Computed values

Al3BSb4 (P-43m); PBEsol; ΔE_mix vs. F-43m BSb and F-43m AlSb: 111.3 meV/atom